DFT results

[BEEF-vdW on rev-vdW-DF2 geometries] pristine Cu(111), ordered monolayer of the phosphonic acid C6H7O3P (R-PO(OH)2 → RPO3* + H2, R = phenyl), 5.21 molecules per nm², 2 per cell (remark: not checked against measurements): Φ_bare = 4.99 eV